With transition-state theory on HSE06-D3(BJ)//r2SCAN+rVV10, we obtain for the reaction O-H* + HfI4 → O-HfI3* + HI at a full inhibitor layer of (dimethylamino)trimethylsilane (bound by SiMe3(NMe2) + H* → SiC3H9* + C2H7N; 2.5 per nm²), less one molecule per cell, on a-HfO$_{2}$ (6.7 OH/nm²) (10 Pa gas pressure, 1.19 nm² cell) (remark: not checked against measurements; a higher saddle may lie on the way; a lower path may exist; from a constrained structure, not a true saddle; one patch of a glass that a learned potential made; the rate leaves out the wait in a deeper state, so may be far too fast; the top may be a constrained point on the way into the layer; with estimated vibrations) an Arrhenius activation energy referenced to the adsorbed state at 250 °C of 1.05 eV and a log10(k/s⁻¹) from the adsorbed state at 250 °C of 2.7.